Ga5P3Se3 in Pmm2, (1 0 0) slab
functional: r²SCAN+rVV10
γ_surf: 0.78 J/m²

KNbO2F in P4/mmm, (1 0 3) slab
functional: DFT-r2SCAN
γ_surf: 0.72 J/m²

Ga3OCl4 in P-1, (110) surface
functional: r²SCAN+rVV10
γ_surf: 0.14 J/m²

HgZn10Tl in I41/amd, (1 0 0) slab
functional: DFT-r2SCAN
γ_surf: 0.64 J/m²

HgTiO3 in R-3, (11-23) slab
functional: DFT-r2SCAN
γ_surf: 0.65 J/m²

BONH2 in P-1, (0 1 1) slab
functional: r²SCAN+rVV10
γ_surf: 0.20 J/m²

Ca2GaAlO5 in Ima2, (2 1 1) slab
functional: DFT-r2SCAN
γ_surf: 1.47 J/m²

Pb2SnGeTe4 in R3m, (11-20) slab
functional: DFT-r2SCAN
γ_surf: 0.29 J/m²

Ti2Ta2Ga5Sb3 in P2, (100) surface
functional: r²SCAN+rVV10
γ_surf: 1.45 J/m²

Sb4TeSe5 in P21/m, (100) surface
functional: r²SCAN+rVV10
γ_surf: 0.21 J/m²

TlTbF4 in P3m1, (0001) surface
functional: DFT-r2SCAN
remark: may be polar
γ_surf: 1.76 J/m²

SnGe7B24 in Cm, (011) surface
functional: DFT-r2SCAN
γ_surf: 2.03 J/m²

rhombohedral GeSe, (01-12) slab
functional: r²SCAN+rVV10
γ_surf: 0.39 J/m²

GeSiB38As38 in P3, (10-10) surface
functional: DFT-r2SCAN
remark: may be polar
γ_surf: 1.82 J/m²

CuBS2 in Pna21, (1 2 0) slab
functional: DFT-r2SCAN
γ_surf: 0.43 J/m²

B4O5N3H7 in P21, (001) surface
functional: r²SCAN+rVV10
γ_surf: 0.16 J/m²

SrLa4Pb2GeBi in C2/m, (021) surface
functional: DFT-r2SCAN
γ_surf: 0.86 J/m²

LaNiP in P63/mmc, (10-12) slab, ISPIN = 1
functional: DFT-r2SCAN
γ_surf: 1.13 J/m²

TiTa13C7 in P3, (11-21) slab
functional: DFT-r2SCAN
γ_surf: 3.06 J/m²

Lu2PtB3C3Bi in R3, (10-17) slab
functional: DFT-r2SCAN
γ_surf: 1.39 J/m²

Rb2SnTe4 in Pnma, (3 0 1) slab
functional: r²SCAN+rVV10
remark: perhaps lowered by a distortion
γ_surf: 0.32 J/m²

FeNiPtCu in Pmmm, (1 1 0) slab
functional: DFT-r2SCAN
γ_surf: 2.13 J/m²

RaTl in Cmcm, (0 1 0) slab
functional: DFT-r2SCAN
γ_surf: 0.25 J/m²

β-HfMo2O8 in C2/c, (0 0 1) slab
functional: DFT-r2SCAN
γ_surf: 0.59 J/m²